DFT results

We ran r2SCAN, of the electrons alone, at long wavelengths on NaYHgS3 (space group P2_1/m) and found that its optical birefringence is 0.420 and its index of refraction (n) is 2.336.